DFT results

crystal  theory  remark  0 K thermochemical threshold energy [eV]
gas-phase dissociative electron attachment e⁻ + Si(NMe2)2 → Si(NMe2) + NMe2⁻  B2GP-PLYP-D3(BJ)//ωB97X-D3(BJ)  not checked against measurements  3.06
the gas-phase dissociative electron attachment e⁻ + SiHFI2 → SiFI2⁻ + H  PBE0-D3(BJ)//ωB97X-D3(BJ)  not checked against measurements  0.52